Calculated properties

Compound	Symmetry	Case	Method	Remark	Result
gaseous CF2ClCF2Cl	-	name: 1,2-dichlorotetrafluoroethane	binary-encounter-Bethe (BEB) theory on G0W0 levels//ωB97X-D3(BJ)	not checked against measurements	total electron impact ionisation cross-section at 15 eV 0.644 Å²; total electron impact ionisation cross-section at 20 eV 2.78 Å²; total electron impact ionisation cross-section at 30 eV 7.03 Å²; total electron impact ionisation cross-section at 50 eV 11.5 Å²; total electron impact ionisation cross-section at 70 eV 13.0 Å²; total electron impact ionisation cross-section at 100 eV 13.5 Å²
ZnO	P6<sub>3</sub>mc, No. 186	B4 structure, biaxial tension with ε<sub>xx</sub> = ε<sub>yy</sub> and σ<sub>zz</sub> = 0, z ⊥ (11-20)	DFT-r2SCAN	-	average biaxial true stress at 12% equibiaxial strain 23.7 GPa; average biaxial true stress at 13% equibiaxial strain 24.7 GPa; average biaxial true stress at 13.5% equibiaxial strain 25.0 GPa; average biaxial true stress at 14% equibiaxial strain 24.7 GPa; average biaxial true stress at 14.2% equibiaxial strain 23.6 GPa; average biaxial true stress at 14.5% equibiaxial strain 23.4 GPa